First-principles data

According to RPBE ΔSCF on r2SCAN+rVV10 geometries, a C atom (in C10H9Ru; bonded to H and 2 C, and to 2 Ru of the surface; one of 2 alike) of reacted RuCp2 (split into C10H9Ru (on Ru) and H (on Ru)) on bare Ru(0001) (coverage 0.99 per nm²) (remark: its lab check passed, but had no case like this; other products may be lower) has a binding energy of the C 1s photoemission line (zero at the Fermi level, calibrated using one measured line) of 284.59 eV.

According to PBEsol ΔSCF on r2SCAN+rVV10 geometries, a surface C atom (bonded to 3 H, and to F of the adsorbate; 1.5 Å above the adsorbate-free surface's top heavy atom) beside reacted ClF3 (split into CH3Cl (with CH3 from the slab, with no bond to the surface), CH3F (with CH3 from the slab, with no bond to the surface) and 2 × F (on Si)) on α-cristobalite SiO2(101) with OSiMe3 and OH coverages of 2.4 and 2.4 nm⁻² (surface coverage 0.61 nm⁻²) (remark: its lab check passed, but had no case like this; one of several forms of this termination; other products may be lower) has a C 1s core-electron binding energy (CEBE) from the adsorbate-free substrate's vacuum level on a scale anchored to one measured line of 291.98 eV.

At the PBEsol ΔSCF on r2SCAN+rVV10 geometries level, a C atom (bonded to 2 H and 2 C; 2.5 Å above the adsorbate-free surface's top heavy atom) of intact adsorbed Ru(EtCp)2 on Ir(111), with a quarter layer of O in fcc hollows (2×2) (coverage 0.98 per nm²) (remark: its lab check passed, but had no case like this; partly dissociated, with a bond stretched by over 18%; the hole is probably overscreened in this small cell) shows a binding energy of the C 1s photoemission line (zero at the Fermi level, calibrated using one measured line) of 284.73 eV.

According to HSE06 ΔSCF on r2SCAN+rVV10 geometries, a C atom (in C5H5Ru; bonded to H, 2 C and Ru; one of 5 alike) of the adsorbed product of the step Si-H* + RuCp2 → Si-Ru(C5H5)* + CpH on H/Si(100)-(2×1) (1 ML, one H per dimer atom) (surface coverage 0.85 nm⁻²) (remark: its lab check passed, but had no case like this; the product may have lower forms; less sure, as electrons probably drifted into a level that the hole pulls down) has a C 1s core-electron binding energy (CEBE) from the adsorbate-free substrate's vacuum level on a scale anchored to one measured line of 289.86 eV.

According to PBEsol ΔSCF on r2SCAN+rVV10 geometries, a C atom (bonded to 3 H and C; one of 3 alike) of intact adsorbed tBuCOOH on amorphous Al2O3 with 7.2 OH groups/nm² (surface coverage 0.90 nm⁻²) (remark: one small patch, and a learned potential made the glass; the surface is metastable, as it has a lower form) has a C 1s core-electron binding energy (CEBE) from the adsorbate-free substrate's vacuum level on a scale anchored to one measured line of 290.34 eV.

According to RPBE ΔSCF on r2SCAN+rVV10 geometries, a C atom (bonded to 3 H and C; one of 3 alike) of intact adsorbed tBuCOOH on Mo(110), with half a layer of O in threefold hollows (2×1) (coverage 0.89 per nm²) (remark: its lab check passed, but had no case like this; the hole is probably overscreened in this small cell; a charge-transfer final state, so the main line may lie higher) has a binding energy of the C 1s photoemission line (zero at the Fermi level, calibrated using one measured line) of 285.62 eV.

According to r2SCAN ΔSCF on r2SCAN+rVV10 geometries, a C atom (in C4H9S; bonded to 3 H and C) of reacted BuSH (split into C4H9S (on Ru) and H (on Ru)) on clean RuAl(110) surface (surface coverage 1.00 nm⁻²) (remark: its lab check passed, but had no case like this; other products may be lower) has a binding energy of the C 1s photoemission line (zero at the Fermi level, calibrated using one measured line) of 284.65 eV.

According to HSE06 ΔSCF on r2SCAN+rVV10 geometries, a C atom (in C9H21O3Ti; bonded to 3 H and C; one of 6 alike) of the adsorbed product of the step O-H* + Ti(OiPr)4 → O-Ti(OiPr)3* + iPrOH on hydroxylated anatase TiO2(001), with 4.7 terminal OH per nm² (coverage 0.78 per nm²) (remark: its lab check passed, but had no case like this; the real surface's full reconstruction is left out; the product may have lower forms) has a C 1s core-electron binding energy (CEBE) from the adsorbate-free substrate's vacuum level on a scale anchored to one measured line of 289.78 eV.

According to r2SCAN ΔSCF on r2SCAN+rVV10 geometries, a C atom (in C6H16HfN2; bonded to 2 H, N and C; C-N 1.45 Å, C-C 1.52 Å) of the adsorbed product of the step O-H* + O-Hf(NEtMe)3* → (O)2Hf(NEtMe)2* + HNEtMe (earlier: Hf(NEtMe)4 binds at O-H and loses NEtMe as HNEtMe) on hydroxylated m-HfO2(-111) slab with 2.3 singly coordinated and 2.3 bridge-bonded OH groups per nm² of surface (surface coverage 0.76 nm⁻²) (remark: its lab check passed, but had no case like this; the product may have lower forms) has a C 1s core-electron binding energy (CEBE) from the adsorbate-free substrate's vacuum level on a scale anchored to one measured line of 290.72 eV.

According to RPBE ΔSCF on r2SCAN+rVV10 geometries, a C atom (in C3H10NSi; bonded to 3 H and Si, and to Ta of the surface) of reacted SiMe3(NHSiMe3) (split into C3H10NSi (on Ta) and C3H9Si (on Ta)) on structurally distorted (100)-oriented cubic TaN with a bare surface (surface coverage 0.65 nm⁻²) (remark: its lab check passed, but had no case like this; the thin slab distorts; the surface is metastable, as it has a lower form; the slab is probably too thin, so it may be 0.4 eV off; other products may be lower) has a binding energy of the C 1s photoemission line (zero at the Fermi level, calibrated using one measured line) of 284.85 eV.